- C6H7FO3 [P1], at 2 GPa: mBEEF calculated direct band gap 5.752 eV
- LiNa2VSe4 [I-42m]: HSE06 calculated direct band gap 1.749 eV, hole effective mass (harmonic mean over directions) 0.733 m_0
- SnS2 [R-3m], +2.4% uniaxial strain along [1-100], other dimensions held: LDA (VWN) calculated direct band gap 1.224 eV; vs expt.: unstrained SnS2 (CdI2 type, P-3m1): smallest direct gap 2.88 eV (single crystal, forbidden direct transitions, optical absorption)
- Na3NbO8 [I-42m]: evGW@r2SCAN calculated direct band gap 7.144 eV
- CuBSi4N4 [P-43m]: v2-sregTM calculated direct band gap 0.670 eV
- Cs2AgRhCl6 [Fm-3m]: PBEsol calculated direct band gap 0.426 eV
- Cu2HgTiSeTe3 [Cm]: HSE06 calculated direct band gap 0.977 eV
- SnHgS2 [P3m1], at 2 GPa: HSE06@PBE calculated direct band gap 1.552 eV
- Sn4Se3SC4N4F4 [Pm], +1.5% biaxial strain in the (001) plane: HSE06 calculated direct band gap 3.592 eV
- ZnTiO3 [Pnma]: HSE06 calculated direct band gap 3.885 eV, Hill shear modulus 107.2 GPa, Hill Young's modulus EH 276.1 GPa, Poisson's ratio (Hill) 0.288, longitudinal acoustic velocity (polycrystalline average) 8.152 km/s, isotropic aggregate VS 4.446 km/s; vs expt.: ZnTiO3 (R-3): band gap 3.06 eV
- BaNiCl6 [R-3m], at 1 GPa: BEEF-vdW (remark: doubtful: the gap is so narrow that the bands may be crossed or inverted) calculated direct band gap 0.089 eV
- β-TeO3, [1-100]–[11-20] shear strain: +4.5%: TPSSh calculated direct band gap 2.455 eV
- Pb3STe2 [Immm], ε_biax = -1.5% in the (010) plane: HSE06 calculated direct band gap 0.876 eV, strain energy Es 6.208 meV atom⁻¹, average in-plane stress (tensile positive) -2.139 GPa
- Pb4H6Cl10Si4 [P-1], at 4.5 GPa: HSE06+D3(BJ) calculated direct band gap 2.293 eV
- Ba2ZnF6 [I4/mmm], ε_biax = -1% in the (110) plane: HSE06 calculated direct band gap 8.050 eV, strain energy Es 1.044 meV atom⁻¹, average in-plane stress (tensile positive) -0.852 GPa
- CH4 [I-43m], at 1.5 GPa: HSE06+D3 calculated direct band gap 9.795 eV
- C7H6As2 [P21], cell parameters taken from C7H6P2: HSE06+D3 calculated direct band gap 2.658 eV
- Cd6S2Se3Te [Cm], +0.8% biaxial strain in the (001) plane: PBEsol calculated direct band gap 0.288 eV
- GaAlS2 [I4/mcm]: HSE06 calculated direct band gap 0.894 eV
- SrZrN2 [I-42d], at 1.5 GPa: HSE06 calculated direct band gap 3.518 eV, hole effective mass (harmonic mean over directions) 1.061 m_0
- Ga2Te2ClBr [Cm]: HSE06+D3 calculated direct band gap 2.196 eV, hole effective mass (harmonic mean over directions) 0.428 m_0
- Ca2Cu2BiSb [P-4m2]: HSE06 (remark: doubtful) calculated direct band gap 0.230 eV
- K3SeO4F [I4/mcm]: PBEsol calculated direct band gap 4.216 eV
- SrAu2SnSe4 [I222], at 2 GPa: mBJ calculated direct band gap 0.852 eV
- In2Al3P3S3 [Pmm2]: LAK calculated direct band gap 2.098 eV
- K5PtCuO2 [P4/mmm]: sX-LDA calculated direct band gap 0.862 eV
- Mg4ZnCdO6 [C2]: PBEsol calculated direct band gap 2.223 eV
- LiBa4TaNb2O12 [I4/mmm]: MN15 calculated direct band gap 5.972 eV
- GeSe2 [I-42d], ε_biax = -1.5% in the (110) plane: HISS calculated direct band gap 3.223 eV; vs expt.: unstrained GeSe2 (P21/c): band gap 2.5 eV (crystalline)
- SnSi2O6 [C222]: PBEsol calculated direct band gap 3.276 eV
- hexagonal-diamond Ge [P63/mmc], [0001]–[1-100] shear strain: +3%: HSE06 calculated direct band gap 0.287 eV
- Al2S3 [I41md]: HSE06 calculated direct band gap 4.263 eV, Hill shear modulus 21.36 GPa, Hill Young's modulus EH 52.84 GPa, c11 84.35 GPa, c12 11.67 GPa, c13 13.51 GPa; vs expt.: Al2S3 (α, P61): band gap 4.1 eV (300 K)